Computed values

monoclinic HfO2 (P21/c, monoclinic), substitutional titanium impurity at the hafnium site (Ti_Hf), net spin 1 μB at charge -1 and 2 μB at charge -2 / HISS (remark: the host also self-traps holes; such values missed their lab check) / PL FWHM (0 K, hole capture, initial charge -2): 0.60 eV
Si, substitutional arsenic dopant complexed with carbon at an interstitial site (As_Si–C_i), net spin 0 μB at charge +1 and 1 μB at charge 0, in a metastable form at charge 0 / DFT-HSE06 (remark: such values missed their lab check) / spectral width of the emission at T = 0 K (e⁻ capture, initial q = +1): 0.04 eV / PL FWHM (0 K, hole capture, initial charge 0): 0.15 eV
beta-Si3N4, substitutional arsenic impurity at the nitrogen site (As_N), on the N site with 3 Si neighbours at a mean 1.73 Å, net spin 1 μB at charge +1 and 0 μB at charge 0, in a metastable form at charge 0 / HISS (remark: one charge is never the lowest (negative U); such values missed their lab check) / spectral width of the emission at T = 0 K (e⁻ capture, initial q = +1): 0.63 eV / PL FWHM (0 K, hole capture, initial charge 0): 0.60 eV